DFT results

r2SCAN+rVV10 run on tetragonal Tl₂MnCl₅Br [I4mm], using the Cs₂MnCl₅Br cell parameters finished: maximum local spin moment = 3.038 μB
mTASK run on rhombohedral NaGdSe₂ [R-3m], -0.8% (0001) biaxial strain finished: maximum local spin moment = 6.804 μB
DFT-PBEsol run on Cs3CuF6 [P-1] finished: maximum local spin moment = 1.113 μB
HSE06+D3(BJ) run on NdHI2 [P63/mmc], +0.75% shear strain between [11-20] and [0001] (remark: doubtful: the cells may be in different spin or electronic states, so their differences needn't come from the stated change) finished: maximum local spin moment = 2.924 μB
LAK run on rhombohedral NiSnF₆ [R-3], [0001] axis strained by -3%, remaining dimensions unchanged finished: maximum local spin moment = 1.802 μB
r2SCAN+D3(BJ) run on trigonal TiVI₆ [P-31m] (remark: not the ground state) finished: maximum local spin moment = 2.486 μB
PBEsol+U run on orthorhombic MnS [Cmc2₁] finished: maximum local spin moment = 4.360 μB; vs observed: MnS (α, Fm-3m): ordered moment 5 μB (for Mn, low temperature, neutron diffraction)
r2SCAN+rVV10 run on FrRuF6 [R-3] finished: maximum local spin moment = 1.835 μB